{"formula": "CsCl-type RuTi", "case": "Y_{Ti}, 1 in 16", "xc": "DFT (PBEsol)", "density of states within about 0.4 eV of the Fermi level [states/eV per atom]": 0.300}
{"formula": "monoclinic TaZr5Sb2", "sg": "C2/c", "case": "neutral V_{Ta}, 32-atom cell", "xc": "r2SCAN meta-GGA", "density of states within about 0.4 eV of the Fermi level [states/eV per atom]": 0.889}
{"formula": "orthorhombic Cd6SSe5", "sg": "Cmmm", "case": "neutral V_{Cd} (site 2 of 4), 24-atom cell", "xc": "MGGAC", "density of states within about 0.4 eV of the Fermi level [states/eV per atom]": 0.530}
{"formula": "monoclinic SnIn2Au6", "sg": "C2/m", "xc": "DFT (PBEsol)", "density of states within about 0.4 eV of the Fermi level [states/eV per atom]": 0.345}
{"formula": "rhombohedral Rh3Se8", "sg": "R-3", "case": "Ga_{Rh}, 1 in 9", "xc": "HSE06 hybrid DFT", "density of states within about 0.4 eV of the Fermi level [states/eV per atom]": 0.277}
{"formula": "hexagonal Zn4Mg6Ba", "sg": "P-6m2", "case": "Sn_{Zn} (8-fold site), 1 in 12", "xc": "OFR2", "density of states within about 0.4 eV of the Fermi level [states/eV per atom]": 0.386}
{"formula": "monoclinic Cu10Ni3Co", "sg": "C2", "xc": "DFT (PBEsol)", "density of states within about 0.4 eV of the Fermi level [states/eV per atom]": 0.772, "spin polarisation near the Fermi level [%]": -27.87, "largest spin moment on one atom [μB]": 1.473, "energy of mixing from Co2Cu5 and Ni2Cu5 in the Immm structure [meV/atom]": 6.907}
{"formula": "WZn6", "sg": "Fm-3m", "case": "Mo substituting for W, 1 in 4", "xc": "HISS", "density of states within about 0.4 eV of the Fermi level [states/eV per atom]": 0.387}
{"formula": "cubic AlCr4W", "sg": "F-43m", "xc": "r2SCAN meta-GGA", "density of states within about 0.4 eV of the Fermi level [states/eV per atom]": 0.591}
{"formula": "hexagonal In3RhIrTi3", "sg": "P-6", "xc": "DFT (PBEsol)", "density of states within about 0.4 eV of the Fermi level [states/eV per atom]": 0.615}
{"formula": "tetragonal V2Ti2GeSi", "sg": "P4mm", "case": "W_{V}, 1 in 8", "xc": "DFT (PBEsol)", "density of states within about 0.4 eV of the Fermi level [states/eV per atom]": 0.584}
{"formula": "tetragonal Al4CuTi", "sg": "I4/mmm", "case": "neutral N_{i}, 24-atom cell", "xc": "TASK", "density of states within about 0.4 eV of the Fermi level [states/eV per atom]": 0.384}
{"formula": "Co2ZrSi2", "sg": "I4/mmm", "case": "W substituting for Zr, 1 in 5", "xc": "r2SCAN+rVV10", "density of states within about 0.4 eV of the Fermi level [states/eV per atom]": 0.496}
{"formula": "Mg2RhAl3", "sg": "R-3m", "case": "Ir substituting for Rh, 25% Ir", "xc": "r2SCAN meta-GGA", "density of states within about 0.4 eV of the Fermi level [states/eV per atom]": 0.338}
{"formula": "rhombohedral AuCo2Si4", "sg": "R-3m", "xc": "HISS", "density of states within about 0.4 eV of the Fermi level [states/eV per atom]": 0.296}
{"formula": "ZrTa2SiC4", "sg": "P3m1", "case": "Y substituting for Zr, 1 in 4", "xc": "r2SCAN+SOC", "density of states within about 0.4 eV of the Fermi level [states/eV per atom]": 0.399}
{"formula": "Ba3FeBi2O9", "sg": "P-3m1", "case": "neutral O vacancy (next to 1 Fe), 30-atom cell", "xc": "HSE06 hybrid DFT", "density of states within about 0.4 eV of the Fermi level [states/eV per atom]": 0.026, "spin polarisation near the Fermi level [%]": -6.87, "net spin moment of the cell [μB]": 8, "largest spin moment on one atom [μB]": 3.982}
{"formula": "hexagonal SnPt", "case": "Si_{Sn}, 1 in 24", "xc": "HSE06 hybrid DFT", "density of states within about 0.4 eV of the Fermi level [states/eV per atom]": 0.268}
{"formula": "orthorhombic W3TaS4Se4", "sg": "Pmm2", "xc": "LAK", "density of states within about 0.4 eV of the Fermi level [states/eV per atom]": 0.260}
{"formula": "LaAg4In8", "sg": "C2/m", "case": "Pt substituting for Ag (site 2 of 2), 12.5% Pt", "xc": "HSE03", "density of states within about 0.4 eV of the Fermi level [states/eV per atom]": 0.296}
{"formula": "tetragonal LaBaO", "sg": "P4/nmm", "case": "Sr_{La}, 1 in 8", "xc": "DFT (PBEsol)", "density of states within about 0.4 eV of the Fermi level [states/eV per atom]": 1.156}
{"formula": "monoclinic Mo3Ta3C5N", "sg": "P2", "xc": "HSE06 hybrid DFT", "density of states within about 0.4 eV of the Fermi level [states/eV per atom]": 0.404, "energy of mixing from TaMoN2 and TaMoC2 in the Pmm2 structure [meV/atom]": -54.1}
{"formula": "monoclinic Ta2Zr3HfN6", "sg": "Cm", "case": "S_{N} (next to 2 Hf, 2 Ta and 2 Zr), 1 in 18", "xc": "HSE06 hybrid DFT", "density of states within about 0.4 eV of the Fermi level [states/eV per atom]": 0.282}
{"formula": "rhombohedral Cu5Co2", "sg": "R-3m", "case": "Ga_{Co}, 25% Ga", "xc": "vdW-DF-cx", "density of states within about 0.4 eV of the Fermi level [states/eV per atom]": 0.539, "spin polarisation near the Fermi level [%]": -38.87, "net spin moment of the cell [μB]": 4.514, "largest spin moment on one atom [μB]": 1.588}
{"formula": "monoclinic Cu2CdO3", "sg": "P2/m", "xc": "OFR2", "density of states within about 0.4 eV of the Fermi level [states/eV per atom]": 0.305}
{"formula": "body-centered cubic Nb", "case": "Al_{Nb}, 1 in 32", "xc": "HSE06 hybrid DFT", "density of states within about 0.4 eV of the Fermi level [states/eV per atom]": 1.110}
{"formula": "cubic FeCo2Si", "sg": "Fm-3m", "case": "Cd_{Co}, 1 in 16", "xc": "r2SCAN meta-GGA", "density of states within about 0.4 eV of the Fermi level [states/eV per atom]": 0.484, "spin polarisation near the Fermi level [%]": -43.89, "net spin moment of the cell [μB]": 46.12, "largest spin moment on one atom [μB]": 3.085}
{"formula": "AlB2-type MnB2", "case": "Li_{Mn}, 1 in 8", "xc": "HSE06 hybrid DFT", "remark": "not the ground state", "density of states within about 0.4 eV of the Fermi level [states/eV per atom]": 0.251, "spin polarisation near the Fermi level [%]": 33.08, "net spin moment of the cell [μB]": 20.69, "largest spin moment on one atom [μB]": 3.493}
{"formula": "hexagonal Cu4Ti3Si2", "sg": "P-62m", "case": "neutral Ti_{Cu} (9-fold site), 27-atom cell", "xc": "vdW-DF-cx", "density of states within about 0.4 eV of the Fermi level [states/eV per atom]": 0.664}
{"formula": "rhombohedral VTi2Zr2C5", "sg": "R-3m", "case": "Si_{C} (next to 3 Ti and 3 Zr), 1 in 20", "xc": "SOGGA", "density of states within about 0.4 eV of the Fermi level [states/eV per atom]": 0.286}
{"formula": "MnFeSi4", "sg": "P4/mmm", "case": "Ge substituting for Si (next to 4 Mn and 1 Si), 1 in 36", "xc": "r2SCAN+rVV10", "density of states within about 0.4 eV of the Fermi level [states/eV per atom]": 0.335, "spin polarisation near the Fermi level [%]": -6.96, "net spin moment of the cell [μB]": 8.503, "largest spin moment on one atom [μB]": 1.157}
{"formula": "La4Cu2O", "sg": "I4/mmm", "case": "neutral La vacancy (next to 1 Cu and 1 O), 35-atom cell", "xc": "HSE03", "density of states within about 0.4 eV of the Fermi level [states/eV per atom]": 0.739}